DFT results

| Formula | Space group | Theory | Result |
|---|---|---|---|
| Cs2RbPuO5 | Immm | r2SCAN+U | field gradient Vzz (Cs) -15.4 ×10²¹ V/m²; field gradient's asymmetry (Cs) 0.01; quadrupole coupling size (Cs) 1.27 MHz; highest NQR line (Cs) 0.273 MHz; field gradient Vzz (Rb) 7.93 ×10²¹ V/m²; field gradient's asymmetry (Rb) 0.24 |
| K4Pa3UN8 | R-3m, No. 166 | r2SCAN shifted to the HSE06 gap | onset of direct absorption at 1 per μm 3.12 eV; theoretical onset above band gap 0.06 eV; onset of direct absorption at 10 per μm 4.78 eV; direct absorption at 589 nm 0.00 per μm; efficiency of an ideal solar cell 0.5 μm thick by direct absorption 2.8 % |
| LaCoC2 | Amm2 | r²SCAN | electrons per atom (filled shells, C 2p) 3.2; band centre from the Fermi level (filled shells, C 2p) -4.80 eV |
| KYb(SO4)2 | P-1, No. 2 | r²SCAN | other spins edge below the valence band top 0.03 eV; other spins edge above the conduction band bottom 6.02 eV |
| SrAgCdF6 | C2, No. 5 | HSE06 | sizes of the largest moments within atomic spheres (Ag) 0.64 μB |
| Sr3Rh2O6 | R-3c, No. 167 | r²SCAN | electrons per atom (filled shells, Rh 4d) 7.4; band centre from the valence band top (filled shells, Rh 4d) -2.57 eV; electrons per atom (filled shells, O 2p) 5.1; band centre from the valence band top (filled shells, O 2p) -3.76 eV |
| Mn2Cm2O7 | Fd-3m, No. 227 | r2SCAN+U | energy of formation -2.70 eV per atom |
| Cs5SiAs3 | Pnma, No. 62 | r2SCAN+rVV10 | bulk modulus 18 GPa |